VMoSiC3 (P3m1) was studied in PET-OMat-S (machine-learned potential), where its formation energy equals 0.18 eV/atom.